First-principles data

| formula | space group | system | functional | remark | result |
|---|---|---|---|---|---|
| CaSnTe$_2$ | P4/nmm | - | r2SCAN+rVV10 | - | net moment 0.0 μB per atom |
| Rb3GdSc2O6 | C2/m | - | HSE | - | volume 16 Å³ per atom |
| NiZr8As4Te8 | R3m | - | r²SCAN | - | bulk modulus 32 GPa |
| Na$_3$Ta$_7$N$_{12}$ | C2/m | - | r²SCAN | - | density 9.48 g/cm³; energy above competing phases 85 meV/atom; cohesive energy 6.40 eV/atom; states at Fermi level 0.18 per eV per atom |
| Cs$_2$Pt$_2$In | Immm | (0 0 1) facet | r2SCAN+rVV10 | - | surface energy 0.2 J/m² |
| magnesium ditelluride (MgTe$_2$) | Pbca | - | r2SCAN+rVV10 | - | calculated least direct gap 1.22 eV |
| Lu$_4$Zr$_3$O$_{12}$ | P$\bar{1}$ | - | the study of doping limits (r2SCAN, against HSE06's band edges) | - | n-type doping limit below the conduction-band bottom 0.96 eV; p-type doping limit above the valence-band top 2.09 eV |
| CaCu$_5$Al$_7$ | Imm2 | - | r²SCAN | - | net moment 0.0 μB per atom |
| La2Po2O | Ibam | - | r²SCAN | - | density 7.85 g/cm³; energy above competing phases 58 meV/atom; cohesive energy 5.34 eV/atom |
| Cs$_2$(SH)(SeH) | P4$_2$/m | (1 1 2) facet | r2SCAN+rVV10 | - | surface energy 0.3 J/m² |
| Sc5Ti4Pt18 | F-43m | - | r²SCAN | the magnetic order is undecided | largest atomic moment 0.10 μB; magnetisation 0.01 T; size of the spin polarisation at Fermi level 2 % |
| BaLa2O4 | Cmcm | - | r²SCAN | - | net moment 0.0 μB per atom |
| Nd$_2$GaAlO$_6$ | P2$_1$/c | (0 1 0) facet, against: GaN | band alignment (HSE06, as a correction to r2SCAN) | about 0.5 eV less on a face of like energy; 4f levels left out | barrier for holes from GaN by HSE06 1.26 eV; limiting barrier from GaN by HSE06 at the most stable face 1.26 eV |
| MgZnGa2Al2Te2Se6 | P-3m1 | - | r2SCAN+rVV10 | - | volume 25 Å³ per atom |
| ThV2SiCP | P4/mmm | - | r²SCAN | - | volume 15 Å³ per atom |
| La$_5$Au$_2$Bi$_3$Sb$_2$ | I4/mmm | - | r2SCAN+D4 | - | shear modulus 25 GPa; Young's modulus 65 GPa |
| BaNb$_2$O$_4$ | Pbcm | hydrogen interstitial | a hydrogen-like model (on r2SCAN's band mass) | a hydrogen-like estimate | defect's acceptor level by HSE06, above the valence-band top 0.04 eV; defect's deepest level by HSE06, from the nearer band edge 0.04 eV |
| Gd$_2$Pt | Pnma | - | r²SCAN | the magnetic order is undecided | net moment 5.1 μB per atom |
| Cr2Ge3O12 | I-4 | - | HSE | - | calculated least direct gap 4.41 eV; calculated band gap with spin-orbit coupling 4.29 eV |
| Y$_6$Zr$_3$N$_8$F$_2$ | R$\bar{3}$m | - | r2SCAN+rVV10 | metallic, and in good metals electrons carry most of the heat | Debye mean of the sound speeds 4.43 km/s; highest sound speed in any direction 7.57 km/s; lowest sound speed in any direction 3.38 km/s; acoustic impedance of a polycrystal 41.7 MRayl; least lattice thermal conductivity at 300 K by Cahill's model 1.20 W/(m K) |
| Mg7Zn2As2Te6 | P-3m1 | - | r2SCAN+rVV10 | - | shear modulus 28 GPa; Young's modulus 72 GPa |
| Mg$_6$Rh$_5$Au | Cmmm | - | r²SCAN | - | density 7.88 g/cm³; energy above competing phases 0 meV/atom; cohesive energy 3.93 eV/atom; states at Fermi level 0.40 per eV per atom |
| Ca$_2$MgCo$_2$Si$_2$ | I4/mmm | - | r2SCAN+rVV10 | - | energy of formation -0.4 eV per atom |
| Ca$_3$Cd$_2$O$_5$ | R$\bar{3}$m | - | r2SCAN+rVV10 | - | net moment 0.0 μB per atom |
| ScNiP | Pnma | - | HSE | - | calculated band gap 0.0 eV |
| Sn$_2$Nb$_2$O$_7$ | C2/c | - | r²SCAN | - | net moment 0.0 μB per atom |
| Lu$_2$CoMnO$_6$ | P2$_1$/c | - | HSE | - | calculated band gap 2.9 eV |
| Ni$_6$Au$_{11}$Ge$_7$ | P2$_1$ | - | r²SCAN | - | energy of formation -0.1 eV per atom |
| TiFe$_3$Co$_8$Ge$_4$ | Pm$\bar{3}$m | - | r²SCAN | - | energy of formation -0.3 eV per atom |
| MnSc$_2$O$_4$ | Fd$\bar{3}$m | - | r2SCAN+U | - | energy of formation -3.4 eV per atom |
| Ag$_2$GaO$_3$ | P6$_3$/mcm | neutral missing oxygen atom | r²SCAN | - | change of the net moment by a vacancy 2 μB |
| Hf$_{26}$Ta$_4$W$_2$C$_{19}$N$_{13}$ | P4/mmm | - | r²SCAN | - | energy of formation -1.3 eV per atom |